Calculated properties

compound & symmetry & functional & result \\
\hline
orthorhombic AuBaSmTe3 & Cmcm & r²SCAN+rVV10 & electron DOS effective mass 1.0 m0; CB effective density of states at room temperature 2.5e+19 per cm³; energy offset of the second conduction band from the first 0.09 eV; valence-band hole effective mass 0.36 m0; m*_DOS,h 0.42 m0; effective density of states for holes at room temperature 6.9e+18 per cm³ \\
Yb2YSbO6 & P21/c & DFT (r2SCAN) & Sb–O nearest-neighbor distance 2.01 Å; Y–O nearest-neighbor distance 2.24 Å; Yb–O nearest-neighbor distance 2.31 Å \\
orthorhombic O12P4Sn & Pbcn & DFT (r2SCAN) & energy offset between the first and second valence bands 0.00 eV \\
RhPt & R-3m & DFT (r2SCAN) & DOS(EF) (with SOC) 1.54 per eV per atom; cohesion energy calculated with SO coupling 5.21 eV per atom \\
cubic AlMo2Ti & F-43m & DFT (r2SCAN) & σ_abs/V for a small spherical nanoparticle in water at λ = 400–700 nm 9.4 μm²/μm³; σ_abs/V for a small spherical nanoparticle in water at λ = 700–1350 nm 3.3 μm²/μm³ \\
monoclinic Br3NdSm & C2/m & r²SCAN+rVV10 shifted to the HSE06 gap & long-wavelength refractive index 2.84; optical dielectric constant 8.07; index of refraction at 589 nm 2.86; optical anisotropy Δn in the long-wavelength limit 0.254; double refraction for 589 nm light 1.405; direct absorption onset at α = 1 μm⁻¹ 1.13 eV \\
triclinic C17H9ClO3 & P-1 & r²SCAN+rVV10 shifted to the HSE06 gap & RI at 589 nm (vibration direction 27° from a) 1.76; principal refractive index at 589 nm (axis inclined 32° to c) 1.94; index of refraction at 21° to the b-axis for a wavelength of 589 nm 2.08 \\
tetragonal CsNa2RbS2 & P4mm & hybrid DFT (HSE06) & calculated minimum direct band gap 3.56 eV; calculated Eg^SOC 3.42 eV \\
orthorhombic In5Sb & Amm2 & DFT (r2SCAN) & n(In 5s) per atom summed over filled states 1.3; DOS-weighted average of E − EF over occupied In 5s states -4.68 eV; n(In 5p) per atom summed over filled states 1.7; DOS-weighted average of E − EF over occupied In 5p states -3.56 eV; n(Sb 5s) per atom summed over filled states 1.6; DOS-weighted average of E − EF over occupied Sb 5s states -8.98 eV \\
BaSnTe2 & P4/mmm & r²SCAN+rVV10 & me* in the ab plane 0.13 m0; conduction-band effective mass along c 0.52 m0 \\
hexagonal S3Sc4Se & P6_3/mmc & DFT (r2SCAN) & elastic stiffness C11 162 GPa; elastic stiffness C12 68.4 GPa; elastic stiffness C13 71.2 GPa; elastic stiffness C33 171 GPa; elastic stiffness C44 84.2 GPa \\
Ba2BiFeO6 & Fm-3m & hybrid DFT (HSE06) & calculated minimum direct band gap 1.12 eV; calculated Eg^SOC 1.15 eV \\